* bare Co(0001), surface Co atom (bonded to 9 Co, and to Ge of the adsorbate; level with the adsorbate-free surface's top heavy atom) beside the adsorbed product of the step GeH4 → GeH3* + H*, coverage 1.19 per nm²: RPBE ΔSCF on r2SCAN+rVV10 geometries (remark: its lab check passed, but had no case like this; its calibration, in a metal, may not carry over; the product may have lower forms; about the mean of a spin-split line) Co 2p3/2 core-level binding energy (CLBE, Fermi-level reference, aligned to one measured peak) 778.13 eV